Computed values

We ran HSE on geikielite (magnesium metatitanate) (space group R-3, No. 148) (temperature: 300) and found that its highest principal lattice thermal conductivity at 300 K from the Peierls–Boltzmann equation with the HSE06 hybrid functional is 11.48 W m-1 K-1, its HSE06-BTE average κ_lat at 300 K with no isotope scattering is 11.27 W m-1 K-1, its fraction of the scattering of heat-carrying phonons arising from four-phonon (4ph) processes in an HSE06 Boltzmann transport calculation at 300 K is 4.4 %, its Λ_50 at 300 K (phonon BTE, HSE06) is 43.8 nm, its HSE06 lattice thermal conductivity in the a direction at 300 K from the phonon BTE is 11.48 W m-1 K-1 and its κ_lat along the b axis at 300 K from the phonon Boltzmann equation in HSE06 is 11.48 W m-1 K-1. Experiment gives MgTiO3 (R-3) a thermal conductivity of 6.7 W/(m K) (ceramic, 298 K, 1.7% porosity). We ran r²SCAN on the (001) surface of RbAgHfTe3 (space group P21/m) and found that its γ_surf is 0.25 J/m^2. When the (01-18) surface of Y4As3 (space group R-3m) is calculated with r2SCAN+rVV10, the γ_surf is 0.90 J/m^2. We ran Boltzmann transport with scattering in proportion to the density of states (r2SCAN's bands fitted to HSE06's, with spin-orbit coupling) on Ga4SnSb2Se (space group I-42m) (temperature: 600, bands: hse06, doping: 19) and found that its Seebeck coefficient at 600 K and an electron concentration of 10¹⁹ cm⁻³ (scattering rate proportional to the DOS) is -62 μV K⁻¹ and its Seebeck coefficient at 600 K and a hole concentration of 10¹⁹ cm⁻³ (scattering rate proportional to the DOS) is 230 μV K⁻¹. We ran r²SCAN on CaNi2Si (space group P63/mmc, No. 194) and found that its rms Fermi velocity is 5.91 10⁵ m/s, its a-axis plasma frequency is 6.34 eV, its ω_p,b is 6.34 eV and its Drude plasma frequency for E ∥ c is 2.42 eV. We ran HSE on Sr2GaGeP (space group P21/m, No. 11) and found that its calculated VBM–CBM gap is 0.39 eV. We ran r²SCAN on SrCdIn4 (space group Cmcm) and found that its ρ is 6.66 g/cm^3, its decomposition energy (negative if stable) is 39 meV/atom, its cohesive energy per atom is 2.38 eV atom⁻¹ and its density of states at the Fermi level is 0.34 per eV per atom. We ran r2SCAN+rVV10 on GdNiSi3 (space group Cmmm) and found that its maximum on-site magnetic moment is 7.07 μB, its saturation magnetisation μ_0M_s is 0.00 T, its magnitude of the spin polarization at the Fermi level is 0.00 % and its E(lowest non-FM order) − E(FM) is -9 meV per magnetic atom. When the (102) surface of SbAs3Te6 (space group P21/m) is calculated with r2SCAN+D4, the γ_surf is 0.24 J/m^2. We ran HSE on CsSmMnSe3 (space group Cmcm, No. 63) (remark: 4f levels left out) and found that its calculated VBM–CBM gap is 2.88 eV. We ran G0W0@r2SCAN (with r2SCAN's spin-orbit coupling added) on Ba2Nb2O7 (space group P-1, No. 2) and found that its calculated direct QP gap (G₀W₀+SOC) is 6.97 eV and its calculated offset of the smallest direct gap above the band gap in G0W0 with SOC is 0.04 eV. When SiTeS (space group P21/c, No. 14) is calculated with r2SCAN+D4, the calculated VBM–CBM gap is 2.21 eV. We ran full matrix elements in PBEsol, on HSE06's bands on Mg2ZnO3 (space group Immm) (carriers: electrons) and found that its mobility of electrons from a full-matrix-element calculation is 230 cm²/(V s). We ran r²SCAN on Cr2Mn3Ga (space group P4/mmm, No. 123) and found that its plasma frequency anisotropy ω_p,mid/ω_p,max along the principal axes is 1, its solar absorption efficiency of a flat surface is 46 %, its visible light transmittance of a film 10 nm thick is 32 %, its −Re(ε)/Im(ε) at a wavelength of 633 nm is 0.00, its reflectance at 633 nm is 48 % and its polarization contrast in reflectance at 633 nm is 5 points. When a (021) slab of In2Se3 (diindium triselenide) (space group Cc, No. 9) is calculated with r2SCAN+rVV10, the γ_surf is 0.57 J/m^2. When Ag3Al (space group R3) is calculated with G0W0@r2SCAN, the hot-electron lifetime at 2 eV (G0W0) is 16.3 fs, the electron IMFP at 2 eV (G0W0) is 9.6 nm, the electron IMFP at 5 eV (G0W0) is 2.0 nm, the G0W0 quasiparticle lifetime of holes 2 eV below the Fermi level is 14.0 fs and the hot-hole inelastic mean free path λ_h at 2 eV from one-shot GW is 8.7 nm. When Ag2CdGeS4 (space group I-4, No. 82) (element: Ge) is calculated with r2SCAN+rVV10, harmonic, the lowest Γ-point optical phonon frequency (r2SCAN, negative if imaginary) is 18 1/cm, the maximum Γ-point phonon frequency ω_max (r²SCAN, no non-analytic term correction) is 373 1/cm, the min. cell-doubling phonon freq. (r2SCAN, imaginary as negative) is 25 1/cm, the largest-magnitude imaginary frequency in the r2SCAN phonon spectrum (shown as negative, 0 if none) is 0 1/cm, the highest lattice vibrational frequency from the r2SCAN meta-GGA is 396 1/cm and the r2SCAN phonon frequency averaged over all modes is 183 1/cm. When V2GaN(10-11) surface (space group P63/mmc, No. 194) is calculated with r²SCAN, the γ_surf is 1.79 J/m^2. We ran r²SCAN on CdFeO4 (space group P2/c, No. 13) and found that its formation energy per atom is -0.97 eV atom⁻¹. We ran r²SCAN on MgZn2-type YRe2 and found that its calculated VBM–CBM gap is 0.00 eV. Experiment gives YRe2 (P63/mmc) a band gap of 0 eV (C14, a metal, no gap). When Y2Cu2In(110) surface (space group P4/mbm, No. 127) is calculated with r²SCAN, the γ_surf is 1.33 J/m^2. When BaNd2ZnS5(101) surface (space group I4/mcm, No. 140) is calculated with r²SCAN, the γ_surf is 0.70 J/m^2. When Ni12Pt3Al (space group P4/mmm) is calculated with r²SCAN, the atomic volume is 11.7 A^3/atom. When L12 niobium trialuminide(111) surface is calculated with r2SCAN+rVV10, the γ_surf is 1.04 J/m^2.